| Compound | Space group | System | Functional | Remark | Result |
|---|---|---|---|---|---|
| Al2O3 on GaN(0001) | - | O atom (bonded to 3 Al at 1.75 to 1.97 Å; 2.1 Å from the defect's centre; 3.2 Å into the amorphous Al2O3 from the interface at the Ga face (0001) of GaN) at an O vacancy (charge +2; 3.6 Å into the amorphous Al2O3 from the interface at the Ga face (0001) of GaN) in a stack | r2SCAN ΔSCF on HSE06 geometries | atoms' shifts narrowly missed their lab check; one small model of the interface; the glass has partly ordered; includes a wider rearrangement of the stack | O 1s chemical shift relative to the same atom in the absence of the defect 1.22 eV |
| amorphous HfO₂ surface bearing 6.7 OH groups per nm² | - | reaction O-H* + Hf(NMe2)4 → O-Hf(NMe2)3* + HNMe2 (Hf(NMe2)4 = tetrakis(dimethylamido)hafnium), 1.19 nm² supercell | HSE06-D3(BJ)//r2SCAN+rVV10 | r2SCAN+rVV10 missed its lab check on barriers; a lower path may exist; includes a rearrangement of the surface; one patch of a glass that a learned potential made | activation barrier from the adsorbed state 0.04 eV |
| one N atom replacing one O atom in amorphous In-Ga-Zn oxide (In:Ga:Zn atomic ratio 5:1:6) | - | on the site of a host O formerly bound to Zn (1.91 Å), Zn (1.93 Å), Zn (1.94 Å) and Zn (1.98 Å) | DFT (r2SCAN) | a learned potential made the glass; not checked against measurements, and a related check on crystals missed; one site in one model | (+1/-1) CTL above the VBM 0.34 eV |
| free pair of neutral zinc and tungsten atoms | - | ΔE = E_pair − ΣE_atom, lowest electronic state identified | scalar-relativistic Hartree-Fock | not checked against measurements | interaction energy at a separation of 0.8 Å 437.2 eV; interaction energy at a separation of 0.9 Å 262.9 eV |
| aqueous [WO(OH)(H2O)4]²⁺ | - | distorted octahedral, doublet | ωB97M-V/SMD//B3LYP-D4 with no outer waters | - | W–oxo bond order (Wiberg) 1.92; WBI of the W–O(hydroxide) bond 0.88; min. W–O(aqua) Wiberg bond order (WBO) 0.26; max. WBI(W–OH2) 0.45 |
| CCH₂CH₂CCCHCHC* + O* → CCHCH₂CCCHCHC* + OH* on Ru(0001) | - | - | r2SCAN+rVV10//rev-vdW-DF2 | the same calculation in rev-vdW-DF2 missed its lab check | activation energy relative to the separately adsorbed reactants 1.80 eV |
| bare Mo(110) | - | reaction Mo(NMe2)4 → Mo(NMe2)3* + NMe2* (Mo(NMe2)4 = tetrakis(dimethylamido)molybdenum) at a full inhibitor layer of acetic acid (bound by AcOH → C2H3O* + O* + ½ H2; 3.9 per nm²), 1.54 nm² cell | rev-vdW-DF2//r2SCAN+rVV10 | not checked against measurements; the inhibitors move aside, over an unknown barrier | final-state energy with products adsorbed, relative to reactants at infinite separation -0.12 eV |
| excess Ru atom in non-crystalline Ta₄N | - | starting positions at the largest voids, after relaxation, mean over sites | RPBE on r2SCAN geometries | the same calculation in r2SCAN missed its lab check; a learned potential made the glass; single hops understate the barrier to diffusion | energy barrier of the most facile single hop 1.81 eV; insertion energy at the transition state of the easiest hop, with respect to bulk Ru 1.20 eV |
| ZnInGaO4 | R3m | Er on In's site | DFT (r2SCAN) | this charge state isn't settled | nearest-neighbour Er–O distance, charge state +1 2.23 Å; off-center displacement of Er (charge state +1) 0.20 Å |
| the gas-phase dissociative ionization e⁻ + SnMe(OH)3 → Sn(OH)3 + CH3⁺ + 2 e⁻ | - | - | r2SCAN-D4//ωB97X-D3(BJ) | not checked against measurements | thermochemical threshold at 0 K 12.75 eV |
| CH₃NH* → CH₂NH* + H* on Co(0001) | - | - | optB88-vdW//rev-vdW-DF2 | the same calculation in rev-vdW-DF2 missed its lab check | activation energy (Ea) relative to the adsorbed reactant state 0.78 eV |
| D022 HfGa₃ | - | (101) single crystal, in-plane transport perpendicular to [010], fully diffuse surface scattering (p = 0) | r2SCAN + a Boltzmann size-effect model | not checked against measurements; its bulk resistivity comes from a calculation that missed its lab check | electrical resistivity at T = 295 K for a square cross-section interconnect line with 5 nm width 43.4 μΩ-cm; electrical resistivity at T = 295 K for a square cross-section interconnect line with 10 nm width 27.5 μΩ-cm; electrical resistivity at T = 295 K for a square cross-section interconnect line with 20 nm width 19.5 μΩ-cm |
| HfZrO₄ (HZO) | P1̄ | Nᵢ defect, chemically ordered alloy | hybrid DFT (HSE06) | a lower state may be missing; a further charge may be stable; this method missed its lab check | most positive thermodynamically stable charge state 3 e |
| the reaction Al(CH3)(Cp)* → Al(CH3)* + (Cp)* on Al/Ir-terminated IrAl(110) | - | - | optB88-vdW//rev-vdW-DF2 | this method puts whole depositions too far uphill | ΔEr (each adsorbed species calculated separately) 0.06 eV |
| palladium (110) surface, bare before adsorption, with 18.7 × 10¹⁴ Cl atoms/cm² adsorbed | - | reaction Cl(g) → Cl(surface), 0.86 nm² surface cell | r2SCAN+rVV10 | this method missed its lab check; a rebuilt layer, which a real surface needn't reach; its electronic state is in doubt; r2SCAN+rVV10's magnetism here may be an artefact | mean energy change of the reaction on going from zero to this coverage -2.66 eV |
| Hf(NEtMe)4 adsorbed on bare AlN(10-10) | - | adsorbed as the whole molecule, 0.59 per square nanometre | r2SCAN+rVV10 | partly dissociated, with a bond stretched by over 18%; at best metastable, as a reacted form is lower in r2SCAN+rVV10 | shortest Hf_ads–N_surf bond distance 2.25 Å; shortest N_ads–Al_surf bond distance 1.92 Å; largest adsorption-induced change in Hf-N bond length 0.495 Å; largest adsorption-induced change in C-N bond length 0.055 Å; largest adsorption-induced change in C-H bond length -0.019 Å |
| gas-phase reaction MoOF4 + SiH3NHSiH3 → Mo(N(SiH3)2)(OH)F4 | - | second reactant: a molecular model of an imide bridge; surface modeled: silicon nitride | ωB97X-D3(BJ) | - | S(products) − S(reactants) at 298 K and 1 bar -173.1 J/(mol K); zero-point energy difference (products minus reactants) 3.8 kJ/mol |
| 4H-silicon carbide | - | Bᵢ defect, total magnetic moment 0 μB for q = +3 and 1 μB for q = +2, metastable configuration at q = +2 | hybrid DFT (HSE06) | such values missed their lab check | ΔE_rel at q = +3, initial geometry q = +2 0.92 eV |
| sapphire (alumina) | - | Os_Al defect, spin magnetic moments of 1 and 0 μB in charge states 0 and -1, respectively | DFT (r2SCAN) | from an extrapolated curve; such barriers missed their lab check, and real ones can be far lower | classical h⁺ capture barrier (CCD curve crossing, q_initial = -1) 2.08 eV |
| Br overlayer of adatoms on Al-terminated Al₃Ta(110) | - | surface cell area 1.4 nm² | optB88-vdW//rev-vdW-DF2 | not checked against measurements | mean energy of formation per adsorbate from Br₂(g) at 0.7 per nm² -2.21 eV; mean energy of formation per adsorbate from Br₂(g) at 2.9 per nm² -2.13 eV; mean energy of formation per adsorbate from Br₂(g) at 4.3 per nm² -2.08 eV |
| a-SiO₂ surface, OH coverage 4.1 nm⁻² | - | etch step (*O)2SiF2 + HF(g) + HF(g) → (*O)SiF3 + *OH + HF(g) (HF breaking the Si-O back bond, with a second HF as the proton's relay), initial Si site coordination: 2 F at 1.58/1.58 Å + 2 O at 1.59/1.61 Å, A_cell = 1.45 nm² | ωB97M-V//r2SCAN+rVV10 with a CCSD(T) cluster correction | not checked against measurements; one patch of a glass that a learned potential made; one site of one small amorphous model; the reference surface relaxed to a lower form; the surface is metastable, as it has a lower form | total binding energy of the two co-adsorbed molecules before reaction (negative if bound) -0.98 eV; ΔE_rxn (separated reactants → separated products) -0.24 eV; ΔE_rxn (separated reactants → adsorbed products, before desorption) -0.89 eV |
| the reaction IrO(acac)* → IrO* + acac* on Ir(211) | - | acac: acetylacetonate | harmonic transition-state theory on optB88-vdW//rev-vdW-DF2 | the same calculation in rev-vdW-DF2 missed its lab check on barriers; the barrier may be too low, as DFT didn't follow the whole path | log10 of the rate constant of the forward reaction in s⁻¹ at 200 °C 7.1; log10 of the rate constant of the forward reaction in s⁻¹ at 300 °C 8.1; log10 of the rate constant of the forward reaction in s⁻¹ at 400 °C 8.7; log10 of the reverse rate constant in s⁻¹ at 300 °C, per site at unit coverages 2.2 |
| RuAl | Pm-3m | Mn on Ru's site | PBEsol + defect scattering theory | not checked against measurements; the functionals differ widely | specific residual resistivity (dilute limit) 3.78 μΩ cm per at.% |
| ZrB₂ (zirconium diboride) | P6/mmm | AlB₂-type, (101̄0)[0001] shear, other stress components relaxed | RPBE | past the peak, where the crystal may have given way | true shear stress τ at γ = 28.4% 26.6 GPa |
| single copper adatom on a pseudomorphic nickel monolayer on copper (100) | - | - | RPBE | the same calculation in r2SCAN+rVV10 missed its lab check on metal adatoms; the added element's arrangement is assumed | adsorption energy relative to the free atom (negative = bound) -2.909 eV |
| free pair of neutral niobium and technetium atoms | - | energies in the center-of-mass system, collision at zero impact parameter, lowest state found | scalar-relativistic PBE0 | not checked against measurements | minimum internuclear distance at a collision energy of 1000 eV 0.670 Å; minimum internuclear distance at a collision energy of 3000 eV 0.4753 Å |
| interstitial O near the interface of amorphous HfO2 on amorphous InGaZn4O7 | - | 3.1 Å into the amorphous InGaZn4O7 from interface 1, bonded to 1 Ga + 1 In + 2 Zn at charge 0, bonded to 1 Ga + 1 In + 2 Zn at charge -2 | TASK | one site in one model; shallow levels aren't counted; includes a wider rearrangement of the stack | most stable defect charge state with the Fermi energy at the amorphous InGaZn₄O₇ valence-band edge 0.00 e; stable charge q with the Fermi energy at the amorphous InGaZn₄O₇ conduction-band edge -2 e |
| Cu₂O(100) with 5.6 bridging OH/nm² (model of native copper oxide) | - | reaction MoF6 → MoF5* + F*, 1.43 nm² supercell | rev-vdW-DF2//r2SCAN+rVV10 | r2SCAN+rVV10 missed its lab check on barriers; a spin crossing wasn't calculated; a structure isn't fully relaxed; an electron probably moves on adsorption; the adsorbed molecule is an ion | activation barrier from the adsorbed state 0.87 eV |
| amorphous InGaZnO_x (In/Ga/Zn molar ratio 1/2/1) | - | In atom (with a share of the trapped electrons; neighbours O at 2.14, 2.20, 2.25, 2.26 and 2.27 Å; nearest metal Ga at 2.81 Å; 2.0 Å from the defect) at an O vacancy holding one H (charge -1; as H on metal; the missing O was bonded to 1 In, 2 Ga and 1 Zn; nearest metals Ga at 1.8 Å, In at 2.0 Å, In at 2.2 Å, Zn at 2.5 Å and In at 3.2 Å) | DFT (r2SCAN) | such values missed their lab check, which had only other elements; a learned potential made the glass; the structure isn't a minimum in HSE06; metals trap two of the electrons, and in HSE06 such forms are almost never as stable as charge +1; the sign means little, as η is near 1 | QCC C_Q for In-115 -108 MHz; quadrupolar asymmetry parameter ηQ 0.86 |
| W (tungsten) | Im3̄m | unsupported (111) film with a thickness of 0.73 nm, made, 8 monolayers | RPBE on rescaled r2SCAN geometries | not checked against measurements | excess energy with respect to bulk at 0 K 0.975 eV/atom; surface excess energy based on nominal area at 0 K 3.53 J/m² |
| surface reaction SiCl_ad → Cl_ad + Si_ad on the Ni termination of δ-Ni₂Si(100) (unit cell with b < a < c) | - | - | RPBE//rev-vdW-DF2 | the saddle is mainly another motion than the bond's breaking | activation energy (Ea) relative to the adsorbed reactant state 0.52 eV |
| gas-phase ion-pair formation e⁻ + allyl → C2H3⁺ + CH2⁻ + e⁻ | - | parent molecule: allyl radical | r2SCAN-D4//ωB97X-D3(BJ) | not checked against measurements | thermochemical threshold at 0 K 13.37 eV |